formula & case & functional & remark & result \\
\hline
the intermediate in the aqueous cleavage of the Ga-O bond of Ga(OH)2(H2O)-OIn(OH)2(H2O) (a cluster model of an oxide of In, Ga, Zn or Sn, such as IGZO or ITO) by HF & 3 further explicit waters, etchant at 1 mol/L, a path on which the metal first binds the new group; at this point: with the bond whole and a new group other than water on the metal & ωB97M-V/SMD//B3LYP-D4 & - & Wiberg bond order (WBO) of the gallium–oxygen bond to the leaving group 0.50; IAO partial charge of the central Ga 1.34 e; IAO atomic charge on the departing O atom -0.86 e; new-bond Ga–F Wiberg index 0.42 \\
first transition state in the aqueous cleavage of the Ga-O bond of [Ga(OH)3-OSi(OH)3]⁻ (a cluster model of a silicate of Ga) by H3PO4 & 3 further explicit waters, etchant at 1 mol/L, a path on which the metal first binds the new group; at this point: Ga-O forms & ωB97M-V/SMD//B3LYP-D4 & - & Wiberg bond order (WBO) of the gallium–oxygen bond to the leaving group 0.59; IAO partial charge of the central Ga 1.36 e; IAO atomic charge on the departing O atom -1.00 e; Wiberg index of the developing Ga···O bond 0.10 \\
second transition state in the aqueous cleavage of the Ga-O bond of [Ga(OH)3-OSi(OH)3]⁻ (a cluster model of a silicate of Ga) by HF2⁻ & 3 further explicit waters, etchant at 1 mol/L, a path on which the metal first binds the new group; at this point: Ga-F forms & ωB97M-V/SMD//B3LYP-D4 & continuum solvation is poor at so high a charge & Wiberg bond order (WBO) of the gallium–oxygen bond to the leaving group 0.58; IAO partial charge of the central Ga 1.34 e; IAO atomic charge on the departing O atom -1.02 e; Wiberg index of the developing Ga···F bond 0.09 \\
intermediate in the aqueous cleavage of the Ga-O bond of Ga(OH)2(H2O)-OZn(OH)(H2O)2 (a cluster model of an oxide of In, Ga, Zn or Sn, such as IGZO or ITO) by F⁻ & 3 further explicit waters, etchant at 1 mol/L, a path on which the metal first binds the new group; at this point: with the bond whole and a new group other than water on the metal & ωB97M-V/SMD//B3LYP-D4 & - & Wiberg bond order (WBO) of the gallium–oxygen bond to the leaving group 0.54; IAO partial charge of the central Ga 1.32 e; IAO atomic charge on the departing O atom -0.97 e; new-bond Ga–F Wiberg index 0.42 \\
second transition state of Ga-O bond breaking during aqueous etching of Ga$_2$O$_3$ with HCl (modeled by the GaF$_2$(H$_2$O)-OGa(OH)$_2$(H$_2$O) cluster) & 3 further explicit waters, etchant at 1 mol/L, its parts already together, a path on which the metal first binds the new group; at this point: Ga-O breaks & ωB97M-V/SMD//B3LYP-D4 & - & Wiberg bond order (WBO) of the gallium–oxygen bond to the leaving group 0.14; IAO partial charge of the central Ga 1.24 e; IAO atomic charge on the departing O atom -0.86 e \\
second transition state in the aqueous cleavage of the Ga-O bond of Ga(OH)2(H2O)-OIn(OH)2(H2O) (a cluster model of an oxide of In, Ga, Zn or Sn, such as IGZO or ITO) by HF with H3O⁺ & 3 further explicit waters, etchant at 1 mol/L, its parts already together, a path on which the metal first binds the new group; at this point: H transfer & ωB97M-V/SMD//B3LYP-D4 & - & Wiberg bond order (WBO) of the gallium–oxygen bond to the leaving group 0.28; IAO partial charge of the central Ga 1.39 e; IAO atomic charge on the departing O atom -0.72 e \\
transition state in the aqueous cleavage of the Ga-O bond of Ga(OH)2(H2O)-OSn(OH)3 (a cluster model of an oxide of In, Ga, Zn or Sn, such as IGZO or ITO) by OH⁻ & 3 further explicit waters, etchant at 1 mol/L, hydrolysis; at this point: Ga-O breaks & ωB97M-V/SMD//B3LYP-D4 & - & Wiberg bond order (WBO) of the gallium–oxygen bond to the leaving group 0.13; IAO partial charge of the central Ga 1.32 e; IAO atomic charge on the departing O atom -0.89 e \\
the intermediate in the aqueous cleavage of the Ga-O bond of Ga(OH)F(H2O)-OGa(OH)2(H2O) (a cluster model of Ga2O3) by H3PO4 & 3 further explicit waters, etchant at 1 mol/L, a path on which the metal first binds the new group; at this point: with the bond whole and a new group other than water on the metal & ωB97M-V/SMD//B3LYP-D4 & - & Wiberg bond order (WBO) of the gallium–oxygen bond to the leaving group 0.44; IAO partial charge of the central Ga 1.42 e; IAO atomic charge on the departing O atom -0.81 e \\
the second transition state in the aqueous cleavage of the Ga-O bond of Ga(OH)2(H2O)-OZn(OH)(H2O)2 (a cluster model of an oxide of In, Ga, Zn or Sn, such as IGZO or ITO) by HF & 3 further explicit waters, etchant at 1 mol/L, a path on which the metal first binds the new group; at this point: Ga-O breaks & ωB97M-V/SMD//B3LYP-D4 & - & Wiberg bond order (WBO) of the gallium–oxygen bond to the leaving group 0.13; IAO partial charge of the central Ga 1.36 e; IAO atomic charge on the departing O atom -1.02 e \\
solute Ga(OH)F(H$_2$O)-OGa(OH)$_2$(H$_2$O) in liquid H2O & before any attack on the bond shown by the dash, its lowest tautomer has a proton moved & ωB97M-V/SMD//B3LYP-D4 & - & Wiberg bond order (WBO) of the gallium–oxygen bond to the leaving group 0.47; IAO partial charge of the central Ga 1.46 e; IAO atomic charge on the departing O atom -0.82 e; HOMO energy -11.099 eV; lowest unoccupied molecular orbital (LUMO) energy (state may be diffuse) 0.247 eV \\